DFT results

formula, system, functional, remark, result
the aqueous equilibrium [Cr(HO2)2(H2O)4]⁺ + HO2⁻ ⇌ [Cr(HO2)3(H2O)3] + H2O, "ligand, in any protonation state: peroxide", PBE0-D3(BJ)/SMD//B3LYP-D4 with 12 explicit outer waters, the same calculation in ωB97M-V/SMD missed its lab check; the method's mean absolute error on like measurements is 2.2 log units, log10 of the binding constant at 25 °C 3.8
the gas-phase dissociative ionization e⁻ + Si(OH)2 → Si(OH) + OH⁺ + 2 e⁻, -, r²SCAN-D4//ωB97X-D3(BJ), not checked against measurements, thermochemical threshold energy at 0 K 18.20 eV
polar orthorhombic (Pca21) HfO₂ with Ba on 3.12% of the cation sites and compensating vacancies on 1.56% of the O sites, "Hf₃₁BaO₆₃ SQS (one configuration), (111) film strained biaxially by -1%, collective polarization reversal, o-t-o path", DFT (PBEsol), not checked against measurements, "switching barrier 77.7 meV per formula unit; energy of the reversed state relative to the start, with the dopants left in place 56.6 meV per formula unit; spontaneous polarization (half the charge switched along c) 51.3 μC/cm²"
isolated neutral P–Zn diatomic system, "ΔE = E_pair − ΣE_atom, lowest electronic state identified", scalar-relativistic ωB97M-V, not checked against measurements, interaction energy (0.2 Å apart) 8564.0 eV; interaction energy (0.25 Å apart) 5359.0 eV; interaction energy (0.3 Å apart) 3498.2 eV; interaction energy (0.35 Å apart) 2351.6 eV; interaction energy (0.4 Å apart) 1635.4 eV; interaction energy (0.45 Å apart) 1178.6 eV
clean (100) surface of Si₀.₅Ge₀.₅ with p(2×2) ordering of buckled dimers, "PCl3 adsorbed, A = 1.22 nm² per cell", transition-state theory on optB88-vdW//r²SCAN+rVV10, not checked against measurements; one random arrangement of the alloy, Arrhenius activation energy of molecular desorption (250 °C) 0.81 eV; log10 of the rate constant of molecular desorption in s⁻¹ (150 °C) 7.2; log10 of the rate constant of molecular desorption in s⁻¹ (250 °C) 9.1; log10 of the rate constant of molecular desorption in s⁻¹ (350 °C) 10.3; log10 of the rate constant of molecular desorption in s⁻¹ (450 °C) 11.2
a-In-Ga-O (cation ratio In:Ga = 1:5), "O atom (bonded to 3 Ga at 1.80 to 1.94 Å), quenched sample no. 1, free of defects", DFT (r2SCAN), such values missed their lab check; a learned potential made the glass, quadrupole coupling C_Q of ¹⁷O 4.03 MHz; field-gradient asymmetry η 0.59
OH-terminated amorphous SiO₂ (4.1 OH nm⁻²), "reaction O-[C8H11O2Si]* + HfCp(NMe2)3 → O-Hf(C5H5)(NMe2)2* + [C8H11O2Si]NMe2 (HfCp(NMe2)3 = (cyclopentadienyl)tris(dimethylamido)hafnium) at a full inhibitor layer of trimethoxy(phenyl)silane (bound by SiPh(OMe)3 + H* → SiC8H11O2* + CH4O; 2.1 per nm²), less one molecule per cell,, A = 1.45 nm² per cell", r²SCAN+rVV10, not checked against measurements; an unconfirmed saddle; one patch of a glass that a learned potential made; the reference layer relaxed to a lower form; the slab has a lower form, transition-state energy (relative to the separated reactants) 0.69 eV; activation barrier (from the adsorbed state) 1.78 eV
EtSH adsorbed on bare anatase TiO2(101), "adsorbed without dissociation, 0.86/nm²", RPA+rSE@PBEsol//r²SCAN+rVV10, this method missed its lab check, adsorption energy (negative if bound) -1.15 eV
free pair of neutral hafnium atoms, "lowest state found, V(r)/(Z_1Z_2e²/4πε_0r)", scalar-relativistic r²SCAN, not checked against measurements, screening function (0.4 Å apart) 0.0528; screening function (0.45 Å apart) 0.0412; screening function (0.5 Å apart) 0.0324; screening function (0.6 Å apart) 0.0199; screening function (0.7 Å apart) 0.0124; screening function (0.8 Å apart) 0.00796
gaseous WOCl4(NCMe)⁻, "doublet, in loosely held pieces, anion of: (acetonitrile)tetrachlorooxotungsten", ωB97X-D3(BJ), -, Hirshfeld charge on the W atom 0.50 e; Hirshfeld charge on the O atom -0.30 e; Hirshfeld charge on each Cl atom -0.27 e; Hirshfeld spin population on the W atom 0.81; Hirshfeld spin population on the O atom -0.03; Hirshfeld spin population on each Cl atom 0.05
a-In–Ga–Zn–O with cation ratio In:Ga:Zn = 3:1:1, "O atom (bonded to 3 In and 1 Ga at 1.93 to 2.35 Å) (the lower in coupling of 2 such), quenched sample no. 2, free of defects", r²SCAN with semicore states, such values missed their lab check; a learned potential made the glass, quadrupole coupling C_Q of ¹⁷O -3.18 MHz
CH3 adsorbed on Al-terminated θ-CuAl2(001) precovered with 2.2 acac per nm², "1.83 nm² cell, acac: acetylacetonate", RPBE//rev-vdW-DF2, "the same calculation in rev-vdW-DF2 missed its lab check on clean surfaces; the surface itself rearranges; the layer rearranges into a higher form than its reference, and a lower one may exist; the layer has a lower arrangement that the search missed", adsorption energy (negative if bound) -1.29 eV